Simulation summary

crystal; case; theory; remark; reaction energy at infinite separation of the adsorbed species [eV]
the reaction Me-amd* + HI* → HMe-amd* + I* on Rh(111); HMe-amd: N,N'-dimethylacetamidine, Me-amd: N,N'-dimethylacetamidinate; optB88-vdW//rev-vdW-DF2; not checked against measurements; -1.86